Calculated properties

ωB97M-V/SMD//B3LYP-D4 with no outer waters gives [Zr(C₂H₅O₇P₂)(OH)(H₂O)₄] dissolved in water (dodecahedral, singlet, ligand bound by 3 phosphoryl O, protonated at alcohol O and phosphoryl O; ligand, in any protonation state: 1-hydroxyethane-1,1-diphosphonate) a lowest Wiberg bond order from Zr to the ligand's phosphoryl O of 0.41, a highest Wiberg bond order from Zr to the ligand's phosphoryl O of 0.54, a WBI(Zr–OH) of 0.86, a lowest Zr–OH2 Wiberg bond index of 0.32 and a Zr–H₂O Wiberg bond order (highest value) of 0.33.